Simulation summary

1. RbInO2 (space group R-3m), keeping the KInO2 lattice: r2SCAN+D4 (remark: without LO-TO splitting) highest zone-center phonon 520 cm-1
2. Ba2Ga3Si3In2 (space group C2): r2SCAN-L density of states within about 0.4 eV of the Fermi level 0.329 states/eV per atom
3. Ca4BiTeSBr (space group I-4m2): r2SCAN+D3(BJ) static dielectric constant 17
4. Sc6WO12 (space group R-3): HSE06 calculated smallest direct gap 4.838 eV
5. SiGe2 (space group P-3m1): PBEsol (remark: without LO-TO splitting) highest zone-center phonon 462 cm-1
6. ordered Ge0.3Si0.7 (space group R3m), (0001) in-plane biaxial strain of +0.75%: MACE-MPA-0 (machine-learned potential) energy relative to the unstrained cell 1.343 meV/atom, mean in-plane stress, positive in tension 1.335 GPa
7. ordered AlP0.75As0.25 (space group R3m), (0001) in-plane biaxial strain of -0.5%: GFN1-xTB (tight binding) volume 21 Å³/atom
8. MnAl5 (space group P-62m), +1% biaxial strain in the (0001) plane: MN12-SX calculated band gap 0.0 eV
9. In2AlP2Sb (space group P3m1): PBEsol (remark: doubtful) lattice thermal conductivity along the c axis at 300 K 24.14 W/(m K)
10. MoCu6Al (space group P4/mmm): HISS volume 13 Å³/atom
11. Cd2Zn4S3Te3 (space group P3m1): PBEsol (remark: doubtful) lattice thermal conductivity along the c axis at 300 K 1.696 W/(m K)
12. α-PtO2 (space group P-3m1): HSE06+D3 (remark: without LO-TO splitting) highest zone-center phonon 611 cm-1 [experiment: highest zone-centre phonon 560 cm⁻¹ (α, Eg, highest of Raman-active modes only, Raman scattering)]
13. Be3N2 (space group P63/mmc), +1.2% biaxial strain in the (0001) plane: r2SCAN (remark: without LO-TO splitting) highest zone-center phonon 1131 cm-1
14. BeHg2Zn2S5 (space group R3m): PET-MAD-S 1.6 (machine-learned potential) formation energy -0.7 eV/atom
15. Ti3NbAl2Ru6 (space group C2/m): AM05 density of states within about 0.4 eV of the Fermi level 0.400 states/eV per atom
16. Pb5S2Se2Te (space group R3m): PBEsol lowest optical phonon at the zone centre (negative if imaginary) 31.00 cm⁻¹, mean lattice thermal conductivity at 300 K 1.109 W/(m K), lattice thermal conductivity across the c axis at 300 K 1.103 W/(m K), lattice thermal conductivity along the c axis at 300 K 1.121 W/(m K), mean lattice thermal conductivity at 300 K with a single isotope of each element 1.110 W/(m K)